First-principles data

YScCo4Ge2Si2 (P4/mmm, tetragonal) was studied in r2SCAN, from the optical spectrum, where its free-carrier plasma energy equals 3.72 eV.
Within r2SCAN, from the optical spectrum, CaZnGa (P-6m2, hexagonal) is found to have a free-carrier plasma energy of 5.60 eV.
Within r2SCAN, from the optical spectrum, MgPd2Al (Fm-3m, cubic) (wavelength: 850, thickness: 10) is found to have a free-carrier plasma energy of 8.26 eV.
Sc3HgC (Pm-3m) was studied in r2SCAN, from the optical spectrum, where its free-carrier plasma energy equals 2.51 eV.
Within r2SCAN, from the optical spectrum, Cu7Al (Fm-3m, cubic) is found to have a free-carrier plasma energy of 7.91 eV.
Y2Pt (Pnma, orthorhombic) was studied in r2SCAN, from the optical spectrum, where its free-carrier plasma energy equals 2.51 eV.
CaPdIn (Pnma, orthorhombic) was studied in r2SCAN, from the optical spectrum, where its free-carrier plasma energy equals 4.36 eV.
Within r2SCAN+rVV10, from the optical spectrum, Hg4TaCl6 (C2/m, monoclinic) is found to have a free-carrier plasma energy of 4.44 eV.
Within r2SCAN, from the optical spectrum, Ca2MgAl3 (R-3m, rhombohedral) is found to have a free-carrier plasma energy of 5.78 eV.
Within r2SCAN+rVV10, from the optical spectrum, Ba2Zn2I (R-3m) is found to have a free-carrier plasma energy of 2.82 eV.
Within r2SCAN, from the optical spectrum, Ti5Se4 (I4/m, tetragonal) is found to have a free-carrier plasma energy of 2.39 eV.
BaInSn4 (P6/mmm, hexagonal) (wavelength: 800, thickness: 10) was studied in PBEsol, from the optical spectrum, where its free-carrier plasma energy equals 6.39 eV.